Q: What does vdW-DF give for a (11$\bar{2}$0)-oriented surface of rhombohedral K$_{4}$PtPd (R$\bar{3}$m) (10.7 Å thick film)?
A: The ionization potential is 2.42 eV.